Relaxed structures from a DFT study of a Si vacancy near the interface of HfO2/SiO2 on Si(110)

They can include metastable forms and reference structures, such as a clean host or a free molecule. Learned potentials proposed many of the starting structures, and made any amorphous part.

A periodic cell (H4Hf34O130Si121, charge +2), relaxed in r2SCAN:
289
Lattice="10.8885 0 0 0 11.549 0 -0.6497 0.8591 35.8661" pbc="T T T"
Si 2.416 5.807 0.162
Si 2.56 9.821 0.247
Si 8.039 5.954 0.272
Si 1.196 7.866 0.322
Si 6.73 7.93 0.256
Si 7.921 9.992 0.34
Si 6.777 3.919 0.362
Si 6.511 0.334 0.528
Si 8.115 2.007 0.54
Si 2.604 2.088 0.472
Si 1.124 3.893 0.53
Si 1.25 0.179 0.585
Si 3.945 5.911 2.085
Si 5.325 7.857 2.178
Si 3.903 9.749 2.233
Si 5.375 4.019 2.293
Si 9.365 5.928 2.269
Si 10.755 7.862 2.302
Si 9.358 9.799 2.279
Si 5.199 0.15 2.413
Si 9.463 2.045 2.437
Si 3.954 2.128 2.384
Si 10.722 4.002 2.446
Si 10.791 0.116 2.491
Si 2.626 5.925 4.128
Si 6.649 7.835 4.147
Si 6.67 0.122 4.249
Si 6.693 4.012 4.242
Si 8.04 5.936 4.207
Si 1.22 7.829 4.234
Si 2.597 9.732 4.223
Si 8.027 9.745 4.224
Si 1.282 0.126 4.348
Si 2.573 2.098 4.284
Si 8.012 2.056 4.276
Si 1.234 4.031 4.309
Si 3.959 5.91 6.108
Si 9.388 5.926 6.139
Si 5.323 7.824 6.084
Si 3.978 9.744 6.148
Si 3.981 2.068 6.162
Si 9.389 2.063 6.202
Si 5.333 3.993 6.163
Si 10.748 3.998 6.222
Si -0.107 7.823 6.184
Si 9.393 9.738 6.169
Si 5.322 11.677 6.167
Si 10.742 11.675 6.213
Si 8.023 5.909 8.048
Si 6.649 7.828 8.008
Si 2.615 2.057 8.08
Si 1.252 3.973 8.128
Si 6.678 3.973 8.103
Si 2.63 5.873 8.084
Si 1.28 7.818 8.102
Si 2.63 9.739 8.103
Si 8.026 9.741 8.103
Si 1.293 11.662 8.073
Si 6.671 11.676 8.092
Si 8.05 2.05 8.152
Si 9.476 5.901 9.886
Si 5.233 7.79 9.887
Si 3.942 2.051 10.013
Si -0.085 7.824 10.015
Si 9.416 9.719 10.029
Si -0.122 11.636 9.978
Si 5.313 11.68 10.017
Si 9.486 2.047 10.053
Si 5.376 3.918 10.075
Si -0.083 3.997 10.069
Si 3.943 5.834 10.071
Si 3.925 9.757 10.092
Si 6.742 7.732 11.622
Si 8.096 5.827 11.72
Si 1.427 11.659 11.672
Si 2.449 2.164 11.895
Si 6.975 3.802 11.861
Si 7.98 9.741 11.901
Si 6.731 11.74 11.884
Si 1.16 7.787 12.018
Si 8.365 1.866 12.105
Si 1.093 4.051 12.134
Si 2.608 5.928 12.061
Si 2.57 9.699 12.154
Si 5.231 0.438 13.635
Si 3.908 2.333 13.635
Si 5.496 4.037 13.576
Si 5.561 7.951 13.561
Si 9.154 5.67 13.762
Si 4.216 5.972 13.83
Si 4.303 9.865 13.804
Si 10.594 7.478 13.866
Si 8.736 8.9 13.977
Si 10.589 3.916 14.166
Si 9.636 1.764 14.335
O 0.158 0.891 14.632
O 6.927 8.432 14.567
H 8.145 5.847 14.849
H 5.968 0.759 14.858
O 3.318 2.801 15.129
O 5.703 3.889 15.246
O 3.636 5.484 15.31
O 0.515 7.519 15.307
O 8.458 1.361 15.402
O 4.317 9.566 15.444
O 0.381 10.089 15.547
O 0.401 4.381 15.593
O 8.802 9.374 15.552
Si 0.937 11.581 15.8
Si 4.171 4.018 15.882
O 2.569 11.361 15.883
Si 7.23 9.297 16.039
O 6.831 10.848 16.132
Si 0.749 8.73 16.349
Si 3.327 10.077 16.617
Si 7.689 0.603 16.659
O 2.275 8.863 16.842
Si -0.02 4.462 17.154
O 6.75 8.416 17.239
O 0.622 0.608 17.255
O 9.493 5.304 17.386
O 6.622 1.509 17.483
O 4.071 3.914 17.454
O 8.827 11.609 17.648
O -0.292 2.969 17.701
O -0.139 8.595 17.664
O 1.157 5.189 17.983
O 4.109 10.285 18.012
Si 0.553 1.768 18.366
O 7.062 5.924 18.565
Si 8.653 5.799 18.667
O 1.968 2.237 18.994
O 8.972 7.414 18.977
Si 6.523 1.874 19.088
Hf 6.761 7.95 19.187
Si 10.432 8.149 19.168
O 7.339 3.226 19.328
Hf 3.626 3.743 19.373
Hf 9.119 11.182 19.545
Si 1.24 5.606 19.576
O 4.692 8.1 19.553
Si 4.086 9.672 19.551
O -0.154 1.078 19.684
O 5.008 2.121 19.707
O 0.566 7.074 19.773
O 7.657 9.653 19.752
O 7.259 0.67 19.931
O 2.816 5.66 19.877
O 8.963 5.102 20.091
O 10.31 9.488 20.066
O 2.619 9.886 20.161
O 0.523 4.451 20.434
O 4.995 4.839 20.443
O 5.159 10.346 20.55
Hf 6.96 4.603 20.704
O 6.619 6.787 20.948
Hf 1.571 1.494 21.116
O 2.976 2.989 21.137
Hf 4.383 6.697 21.372
Hf 6.831 10.804 21.528
O 8.948 11.33 21.552
O 3.134 0.524 21.849
Hf 10.052 4.741 21.916
Hf 4.558 2.139 22.022
O 6.346 3.112 22.032
O 3.001 8.011 21.99
O 0.66 11.251 22.023
O 9.493 7.452 22.082
Hf 2.42 10.04 22.177
Hf 9.922 9.452 22.257
O 8.012 5.086 22.504
O 7.703 9.221 22.479
O 5.649 12.029 22.622
O 9.414 2.949 22.665
O 0.98 2.219 22.849
O 3.389 5.621 22.772
Hf 7.663 7.162 22.809
O 0.513 5.591 22.965
O 0.881 8.821 22.986
O 5.543 7.451 23.062
Hf 10.085 0.936 23.266
Hf 1.744 7.024 23.473
O 3.727 2.939 23.722
Hf 7.539 2.983 23.741
O 3.777 10.04 23.75
O 8.214 1.082 23.937
O 9.681 10.524 23.896
O 5.961 4.738 24.43
Hf 3.994 4.891 24.534
Hf 4.87 8.519 24.631
O 6.292 10.136 24.642
Hf 4.98 11.699 24.593
O 8.296 6.827 24.745
O 6 1.933 24.777
Hf 1.893 2.32 24.762
O 3.315 7.144 24.82
O 0.172 1.155 25.022
O 3.138 0.797 25.262
O 2.059 4.308 25.269
O 0.653 6.831 25.36
Hf 8.261 10.555 25.477
O 7.938 3.573 25.636
Hf 7.133 5.488 26.018
O 5.833 7.113 25.996
O 9.762 9.286 26.041
Hf 9.781 7.394 26.129
O 8.846 12.062 26.527
O 3.869 5.442 26.65
O 4.493 9.266 26.613
O 5.306 11.834 26.643
Hf 6.439 2.374 26.735
Hf 1.721 5.695 26.817
O 1.587 2.063 26.891
O 7.37 9.786 27.108
Hf -0.117 12.075 27.07
O 4.393 2.583 27.186
O 8.569 6.172 27.322
Hf 3.251 0.816 27.418
O 6.205 4.315 27.387
O 1.729 10.86 27.388
Hf 4.439 7.358 27.476
O 0.123 4.671 27.574
O 2.431 7.568 27.604
Hf 5.72 10.209 27.939
O -0.128 7.422 27.982
Hf 1.107 9.062 28.27
Hf 4.382 4.194 28.424
O 6.81 1.741 28.539
O -0.429 1.755 28.513
O 2.444 4.574 28.476
O -0.515 10.457 28.495
Hf 1.027 3.057 28.713
Hf 9.757 5.689 28.976
O 4.881 6.072 29.04
O 5.335 8.515 28.96
O 4.297 11.455 29.016
O 2.634 1.85 29.264
O 8.023 11.341 29.62
O 8.245 4.642 29.738
Si 9.469 10.649 29.837
Si 7.305 1.204 29.967
O 0.185 4.36 30.137
O 1.724 8.978 30.082
O 4.673 3.309 30.32
O 9.109 9.192 30.336
Hf 4.103 1.154 30.596
O 9.742 6.77 30.64
O 8.345 2.211 30.66
Hf 5.337 7.219 30.656
O 6.028 0.936 30.917
O -0.504 11.459 30.892
Si 8.168 3.766 31.087
O 7.204 7.504 31.088
Si 8.76 7.901 31.213
O 3.98 8.413 31.395
Si 2.384 8.493 31.495
O 0.413 2.31 31.617
Si 0.047 3.898 31.701
Si 5.182 4.053 31.719
O 4.794 5.595 31.733
O 6.781 3.925 31.896
O 1.797 7.035 31.899
Si -0.227 0.895 32.123
O 9.391 4.104 32.126
O 3.291 11.77 32.126
O 1.117 4.638 32.664
O 1.967 9.505 32.678
O 4.434 3.083 32.82
O 9.012 8.329 32.76
O 9.292 1.12 32.951
Si 2.272 11.023 33.133
O 0.859 11.8 33.122
Si 1.308 6.178 33.163
O -0.15 6.61 33.687
Si 9.594 7.657 34.081
Si 4.369 3.021 34.443
Si 8.972 1.128 34.518
O 2.301 6.375 34.463
O 2.751 10.93 34.702
O 8.15 2.466 34.945
O 2.827 3.019 34.936
O 8.436 6.845 34.876
H 5.171 8.764 34.937
O 8.19 11.3 34.907
O 5.053 1.654 35.011
O 5.123 4.368 34.975
O 10.248 8.801 35.033
O -0.519 1.22 35.29
H -0.485 4.568 35.27

A periodic cell (H4Hf34O130Si121, charge +2), relaxed in r2SCAN:
289
Lattice="10.8885 0 0 0 11.549 0 -0.6497 0.8591 35.8661" pbc="T T T"
Si 2.41 5.832 0.184
Si 8.036 5.985 0.3
Si 1.193 7.892 0.335
Si 6.728 7.961 0.293
Si 2.561 9.847 0.268
Si 6.779 3.946 0.387
Si 7.919 10.024 0.369
Si 2.602 2.116 0.495
Si 1.255 0.202 0.627
Si 6.513 0.364 0.556
Si 8.121 2.034 0.568
Si 1.119 3.92 0.563
Si 3.941 5.943 2.112
Si 5.318 7.893 2.215
Si 5.368 4.046 2.315
Si 9.36 5.962 2.299
Si 10.751 7.898 2.321
Si 3.897 9.784 2.263
Si 9.358 9.839 2.31
Si 5.196 0.185 2.438
Si 3.944 2.157 2.412
Si 10.798 0.151 2.549
Si 9.462 2.076 2.471
Si 10.718 4.036 2.482
Si 2.618 5.966 4.157
Si 8.024 5.976 4.233
Si 6.639 7.879 4.186
Si 6.66 0.16 4.279
Si 2.564 2.131 4.314
Si 8.008 2.09 4.31
Si 6.683 4.045 4.267
Si 1.232 4.066 4.345
Si 1.214 7.873 4.258
Si 2.589 9.778 4.26
Si 8.023 9.79 4.255
Si 1.264 0.164 4.437
Si 3.952 5.958 6.14
Si 5.311 7.882 6.125
Si 5.313 0.17 6.197
Si 3.961 2.101 6.198
Si 9.385 2.095 6.242
Si 5.315 4.03 6.182
Si 9.38 5.968 6.159
Si 10.761 7.873 6.202
Si 3.953 9.797 6.199
Si 9.384 9.793 6.207
Si 10.749 0.166 6.341
Si 10.733 4.039 6.252
Si 6.65 7.887 8.046
Si 2.584 2.082 8.107
Si 6.674 4.027 8.111
Si 2.586 5.936 8.096
Si 8.016 5.966 8.064
Si 1.25 7.883 8.123
Si 6.66 11.716 8.127
Si 8.041 2.09 8.187
Si 1.24 4.009 8.156
Si 2.594 9.804 8.155
Si 8.038 9.803 8.152
Si 1.227 11.712 8.296
Si 9.49 5.961 9.888
Si 5.209 7.853 9.905
Si 3.923 2.098 10.019
Si 5.286 4.003 10.01
Si -0.097 7.898 10.05
Si 5.26 11.702 10.021
Si 9.493 2.075 10.091
Si -0.101 4.043 10.101
Si 3.889 5.914 10.076
Si 9.435 9.822 10.089
Si 3.875 9.79 10.151
Si -0.061 11.706 10.336
Si 6.748 7.779 11.618
Si 8.117 5.887 11.714
Si 6.835 3.974 11.779
Si 8.074 1.994 11.949
Si 2.498 2.193 11.885
Si 7.97 9.786 11.921
Si 6.615 11.726 11.919
Si 1.158 7.854 12.048
Si 1.131 4.06 12.131
Si 2.583 5.987 12.095
Si 2.562 9.77 12.213
Si 1.35 11.794 12.378
Si 3.918 2.386 13.646
Si 5.47 4.097 13.573
Si 5.593 7.942 13.56
Si 5.157 0.428 13.71
Si 9.159 5.654 13.763
Si 4.193 6.014 13.854
Si 10.597 7.48 13.882
Si 4.305 9.809 13.853
O 0.998 0.545 14.026
Si 8.713 8.891 13.973
Si 9.013 2.145 14.109
Si 10.623 3.864 14.144
O 6.973 8.4 14.576
H 5.919 0.777 14.908
H 8.158 5.78 14.862
O 3.352 2.854 15.152
O 5.745 3.961 15.237
O 0.511 7.557 15.322
O 8.275 1.441 15.353
O 3.651 5.535 15.354
O 4.375 9.373 15.478
O 8.832 9.399 15.54
O 0.356 4.23 15.615
O 0.494 10.146 15.578
Si 1.258 11.57 15.562
Si 4.216 4.068 15.895
Si 7.266 9.274 16.047
O 2.799 11.27 16.008
O 6.82 10.815 16.132
Si 0.775 8.763 16.368
Si 7.62 0.602 16.651
O 0.707 1.006 16.703
Si 3.445 9.921 16.682
O 2.293 8.803 16.914
Si -0.05 4.413 17.178
O 6.806 8.377 17.24
O 9.478 5.288 17.355
O 6.548 1.482 17.481
O 4.157 3.942 17.465
O -0.171 8.646 17.647
O 8.833 11.678 17.578
O 10.542 2.983 17.848
O 1.152 5.175 17.94
O 4.253 10.14 18.053
Si 0.631 1.73 18.161
O 7.066 5.897 18.558
Si 8.656 5.764 18.655
O 2.018 2.203 18.87
O 8.994 7.374 18.968
Si 6.511 1.848 19.087
Si 10.443 8.133 19.14
Hf 6.789 7.913 19.188
O 7.333 3.196 19.309
O 0.018 0.825 19.4
Hf 3.629 3.728 19.352
Si 1.263 5.6 19.531
Hf 9.128 11.14 19.471
O 4.72 8.002 19.582
Si 4.141 9.575 19.596
O 5.006 2.089 19.717
O 0.613 7.08 19.712
O 7.689 9.635 19.696
O 2.839 5.633 19.829
O 7.258 0.633 19.9
O 8.972 5.059 20.072
O 10.316 9.454 20.054
O 2.663 9.831 20.148
O 0.542 4.471 20.414
O 5.002 4.792 20.473
O 5.213 10.226 20.611
Hf 6.976 4.565 20.703
O 6.659 6.744 20.945
Hf 1.598 1.401 21.011
O 2.951 2.932 21.084
Hf 4.425 6.658 21.386
Hf 6.876 10.8 21.531
O 9.002 11.332 21.478
O 3.16 12.023 21.774
Hf 10.078 4.734 21.901
Hf 4.562 2.116 21.977
O 6.368 3.071 22.02
O 3.032 7.973 21.99
O 0.683 11.191 21.967
O 9.534 7.404 22.062
Hf 9.964 9.422 22.22
Hf 2.449 9.994 22.166
O 7.757 9.196 22.433
O 8.033 5.055 22.5
O 9.449 2.933 22.643
O 5.654 12.015 22.594
O 1.011 2.131 22.767
O 3.403 5.588 22.772
Hf 7.703 7.134 22.796
O 0.541 5.548 22.975
O 0.907 8.785 22.974
O 5.579 7.424 23.053
Hf 10.113 0.909 23.217
Hf 1.767 6.988 23.472
O 3.741 2.908 23.683
Hf 7.566 2.96 23.723
O 3.792 10.019 23.74
O 9.7 10.505 23.849
O 8.228 1.05 23.87
O 5.981 4.708 24.418
Hf 4.015 4.852 24.526
Hf 4.894 8.498 24.619
O 6.315 10.121 24.596
Hf 4.994 11.686 24.571
Hf 1.898 2.292 24.714
O 8.321 6.808 24.734
O 6.032 1.905 24.766
O 3.339 7.12 24.815
O 0.18 1.14 24.983
O 3.147 0.784 25.23
O 2.077 4.276 25.248
O 0.671 6.813 25.358
Hf 8.281 10.541 25.445
O 7.961 3.549 25.621
Hf 7.156 5.466 26.008
O 5.855 7.091 25.983
O 9.78 9.278 26.014
Hf 9.8 7.385 26.126
O 8.859 12.056 26.488
O 3.889 5.415 26.635
O 4.513 9.245 26.589
O 5.306 11.81 26.62
Hf 6.46 2.354 26.723
Hf 1.746 5.667 26.799
O 1.592 2.045 26.862
Hf -0.105 12.065 27.048
O 7.378 9.782 27.072
O 4.412 2.565 27.172
O 8.587 6.155 27.311
Hf 3.258 0.803 27.396
O 6.229 4.292 27.378
O 1.739 10.845 27.366
Hf 4.45 7.338 27.458
O 0.141 4.669 27.565
O 2.44 7.544 27.596
Hf 5.733 10.196 27.92
O -0.133 7.433 27.985
Hf 1.12 9.053 28.269
Hf 4.403 4.173 28.419
O -0.424 1.748 28.486
O 6.82 1.706 28.524
O 2.464 4.548 28.458
O -0.496 10.463 28.493
Hf 1.035 3.045 28.698
O 5.342 8.502 28.937
Hf 9.77 5.68 28.976
O 4.898 6.056 29.022
O 4.301 11.437 28.994
O 2.638 1.83 29.241
O 8.03 11.314 29.616
O 8.259 4.62 29.72
Si 9.488 10.645 29.839
Si 7.311 1.179 29.959
O 0.202 4.349 30.128
O 1.734 8.972 30.081
O 4.669 3.29 30.323
O 9.156 9.18 30.336
Hf 4.104 1.134 30.58
O 9.743 6.752 30.643
Hf 5.348 7.211 30.641
O 8.348 2.19 30.651
O 6.028 0.914 30.902
O -0.509 11.472 30.9
Si 8.175 3.748 31.073
O 7.214 7.517 31.065
Si 8.773 7.898 31.213
O 3.989 8.401 31.38
Si 2.394 8.492 31.499
O 0.425 2.309 31.621
Si 0.057 3.897 31.698
Si 5.187 4.043 31.72
O 4.809 5.588 31.713
O 6.787 3.91 31.877
O 1.796 7.042 31.915
Si -0.225 0.901 32.137
O 9.396 4.095 32.109
O 3.291 11.78 32.126
O 1.113 4.648 32.666
O 1.992 9.513 32.679
O 4.441 3.102 32.842
O 9.009 8.325 32.761
O 9.304 1.14 32.978
Si 2.28 11.031 33.144
O 0.86 11.797 33.129
Si 1.3 6.186 33.179
O -0.163 6.612 33.695
Si 9.591 7.67 34.093
Si 8.977 1.145 34.547
Si 4.373 3.048 34.466
O 2.288 6.387 34.481
O 2.75 10.945 34.715
O 8.43 6.877 34.9
O 8.182 11.322 34.926
O 5.054 1.681 35.036
O 8.163 2.489 34.974
O 2.83 3.051 34.959
O 5.131 4.395 34.993
O -0.63 8.819 35.03
H 5.167 8.799 34.975
O -0.52 1.217 35.332
H -0.494 4.599 35.306

A periodic cell (H4Hf34O130Si121, charge +2), relaxed in r2SCAN:
289
Lattice="10.8885 0 0 0 11.549 0 -0.6497 0.8591 35.8661" pbc="T T T"
Si 2.424 5.808 0.154
Si 2.569 9.821 0.242
Si 8.045 5.955 0.273
Si 1.202 7.867 0.315
Si 6.735 7.931 0.259
Si 7.925 9.994 0.336
Si 6.784 3.92 0.359
Si 6.516 0.337 0.527
Si 8.122 2.007 0.533
Si 2.609 2.09 0.469
Si 1.129 3.896 0.528
Si 1.256 0.179 0.58
Si 3.954 5.912 2.077
Si 5.334 7.857 2.184
Si 3.912 9.751 2.228
Si 5.383 4.019 2.291
Si 9.369 5.93 2.272
Si 10.759 7.863 2.294
Si 9.361 9.801 2.273
Si 5.208 0.152 2.415
Si 9.468 2.046 2.43
Si 3.962 2.129 2.381
Si 10.726 4.003 2.444
Si 10.796 0.117 2.487
Si 2.631 5.926 4.115
Si 6.7 4.013 4.242
Si 8.047 5.937 4.213
Si 1.227 7.831 4.221
Si 6.655 7.836 4.159
Si 2.605 9.733 4.214
Si 8.034 9.747 4.221
Si 1.291 0.127 4.341
Si 6.676 0.126 4.254
Si 2.58 2.099 4.28
Si 8.021 2.058 4.273
Si 1.241 4.033 4.304
Si 3.961 5.91 6.094
Si 9.4 5.927 6.144
Si 5.323 7.824 6.098
Si 3.979 9.747 6.14
Si 3.982 2.071 6.162
Si 9.406 2.064 6.195
Si 5.335 3.994 6.159
Si 10.764 4.001 6.223
Si -0.096 7.824 6.172
Si 9.405 9.739 6.16
Si 5.322 11.679 6.173
Si 10.756 11.676 6.209
Si 8.026 5.911 8.048
Si 6.65 7.825 8.027
Si 8.053 2.05 8.133
Si 2.631 2.06 8.092
Si 1.26 3.977 8.139
Si 6.691 3.969 8.089
Si 2.647 5.877 8.075
Si 1.29 7.82 8.089
Si 2.642 9.744 8.098
Si 8.021 9.738 8.08
Si 1.301 11.667 8.077
Si 6.677 11.681 8.096
Si 9.458 5.908 9.9
Si 5.277 7.801 9.942
Si 3.965 2.057 10.027
Si 9.455 2.051 10.048
Si 3.998 5.819 10.039
Si -0.093 7.824 9.988
Si 9.397 9.714 10
Si -0.161 11.643 9.953
Si 5.347 11.687 10.046
Si 5.421 3.916 10.076
Si -0.11 3.995 10.061
Si 3.965 9.769 10.066
Si 1.384 11.655 11.633
Si 8.113 5.872 11.771
Si 6.708 7.735 11.771
Si 2.424 2.15 11.877
Si 6.986 3.839 11.907
Si 1.303 7.764 11.882
Si 7.986 9.738 11.899
Si 2.618 5.847 11.969
Si 6.733 11.745 11.958
Si 8.352 1.888 12.121
Si 1.058 4.032 12.116
Si 2.583 9.731 12.067
Si 3.88 2.306 13.618
Si 5.449 4.032 13.578
Si 5.187 0.407 13.683
Si 5.393 7.908 13.657
Si 4.105 5.927 13.79
Si 9.251 5.879 13.778
Si 0.021 7.549 13.796
Si 9.261 9.129 13.778
Si 4.185 9.863 13.802
Si 10.57 4.002 14.18
Si 9.575 1.831 14.349
O 0.101 0.964 14.651
H 8.308 6.135 14.901
O 6.373 8.205 14.928
H 5.796 0.767 14.968
O 3.275 2.765 15.108
O 5.639 3.896 15.247
O 3.524 5.438 15.271
O 0.758 7.632 15.266
O 8.699 9.082 15.276
O 8.421 1.376 15.419
O 4.01 9.565 15.418
O 0.406 4.404 15.609
O 0.261 10.157 15.604
Si 0.843 11.659 15.845
Si 4.098 3.998 15.866
Si 7.184 9.161 15.939
O 6.915 10.759 15.943
O 2.469 11.475 15.967
Si 0.702 8.796 16.395
Si 7.652 0.512 16.619
Si 3.228 10.181 16.681
O 2.122 9.067 17.088
Si -0.013 4.519 17.171
O 0.477 0.668 17.289
O 4.003 3.896 17.438
O 9.514 5.384 17.39
O 7.02 8.541 17.373
O 6.56 1.372 17.47
O -0.31 8.477 17.581
O 8.773 11.512 17.626
O 10.563 3.047 17.749
O 1.186 5.232 17.975
O 4.146 10.341 18.003
Si 0.487 1.823 18.407
O 7.065 5.936 18.568
Si 8.651 5.797 18.688
O 1.93 2.237 19.003
Si 6.48 1.826 19.06
O 8.978 7.378 19.12
Hf 6.794 7.965 19.227
Si 10.418 8.156 19.153
O 7.257 3.207 19.253
Hf 3.611 3.734 19.371
O 4.718 8.125 19.537
Si 4.12 9.7 19.544
Hf 9.095 11.191 19.543
Si 1.273 5.667 19.564
O -0.217 1.133 19.721
O 4.966 2.08 19.691
O 0.634 7.151 19.733
O 7.253 0.672 19.942
O 2.849 5.688 19.868
O 7.682 9.653 19.864
O 10.334 9.519 20.015
O 8.953 5.011 20.068
O 2.65 9.906 20.152
O 0.539 4.532 20.427
O 4.989 4.802 20.443
O 5.185 10.36 20.559
Hf 6.956 4.565 20.684
O 6.609 6.745 20.963
Hf 1.57 1.475 21.115
O 2.96 2.985 21.132
Hf 4.385 6.683 21.355
Hf 6.851 10.797 21.57
O 8.956 11.327 21.565
Hf 10.052 4.734 21.913
O 3.138 12.068 21.853
Hf 4.554 2.131 22.006
O 6.358 3.082 22.016
O 3.009 8.002 21.977
O 0.667 11.24 22.008
O 9.489 7.44 22.059
Hf 9.923 9.445 22.244
Hf 2.428 10.028 22.164
O 8.019 5.065 22.494
O 7.721 9.211 22.535
O 5.639 12.034 22.629
O 9.419 2.935 22.662
O 0.981 2.212 22.841
O 3.394 5.613 22.762
Hf 7.665 7.141 22.808
O 0.502 5.583 22.98
O 0.883 8.806 22.963
O 5.548 7.452 23.059
Hf 10.089 0.925 23.256
Hf 1.747 7.014 23.465
O 3.733 2.933 23.713
Hf 7.544 2.97 23.735
O 3.772 10.032 23.746
O 8.213 1.06 23.924
O 9.71 10.513 23.891
O 5.968 4.729 24.42
Hf 4.001 4.886 24.525
Hf 4.871 8.515 24.622
O 6.285 10.141 24.633
Hf 4.97 11.7 24.587
O 8.309 6.795 24.739
O 6.008 1.925 24.781
Hf 1.893 2.319 24.754
O 3.319 7.133 24.813
O 0.174 1.156 25.016
O 3.131 0.795 25.257
O 2.067 4.306 25.262
O 0.665 6.832 25.359
Hf 8.262 10.55 25.456
O 7.943 3.562 25.63
Hf 7.139 5.477 26.013
O 5.842 7.106 25.988
O 9.747 9.268 26.03
Hf 9.785 7.38 26.123
O 8.852 12.053 26.512
O 3.878 5.435 26.644
O 4.495 9.258 26.608
O 5.292 11.829 26.64
Hf 6.444 2.366 26.734
Hf 1.731 5.692 26.809
O 1.589 2.064 26.885
O 7.367 9.797 27.093
Hf -0.116 12.073 27.061
O 4.397 2.578 27.186
O 8.571 6.165 27.322
Hf 3.251 0.813 27.413
O 6.214 4.304 27.387
O 1.732 10.855 27.38
Hf 4.448 7.352 27.468
O 0.129 4.672 27.567
O 2.438 7.562 27.6
Hf 5.719 10.208 27.929
O -0.126 7.42 27.98
Hf 1.114 9.057 28.263
Hf 4.386 4.191 28.419
O 6.815 1.714 28.533
O -0.428 1.753 28.505
O 2.449 4.572 28.472
O -0.51 10.454 28.487
Hf 1.031 3.055 28.703
Hf 9.763 5.685 28.971
O 4.89 6.068 29.035
O 5.342 8.512 28.953
O 4.295 11.449 29.014
O 2.635 1.848 29.26
O 8.032 11.328 29.631
O 8.25 4.635 29.734
Si 9.483 10.644 29.834
Si 7.31 1.191 29.965
O 0.19 4.353 30.132
O 1.732 8.977 30.077
O 4.678 3.305 30.316
O 9.139 9.184 30.336
Hf 4.107 1.15 30.588
O 9.748 6.758 30.642
Hf 5.346 7.218 30.646
O 8.348 2.204 30.655
O 6.031 0.929 30.915
O -0.487 11.457 30.886
Si 8.173 3.759 31.081
O 7.213 7.508 31.076
Si 8.771 7.896 31.208
O 3.988 8.409 31.39
Si 2.392 8.491 31.488
O 0.423 2.307 31.62
Si 0.053 3.894 31.696
Si 5.189 4.051 31.713
O 4.804 5.594 31.727
O 6.788 3.919 31.892
O 1.802 7.034 31.894
Si -0.217 0.89 32.119
O 9.396 4.096 32.121
O 3.295 11.771 32.123
O 1.12 4.637 32.659
O 1.976 9.502 32.674
O 4.44 3.086 32.819
O 9.012 8.322 32.758
O 9.299 1.113 32.946
Si 2.279 11.021 33.128
O 0.864 11.794 33.123
Si 1.314 6.176 33.157
O -0.143 6.61 33.688
Si 9.6 7.656 34.078
Si 4.373 3.025 34.44
Si 8.977 1.126 34.511
O 2.308 6.373 34.457
O 2.76 10.928 34.699
O 8.155 2.465 34.938
O 2.83 3.025 34.933
O 8.447 6.846 34.882
H 5.17 8.763 34.945
O 8.194 11.3 34.903
O 5.054 1.658 35.013
O 5.127 4.371 34.975
O -0.632 8.804 35.026
O -0.515 1.22 35.288
H -0.479 4.568 35.269
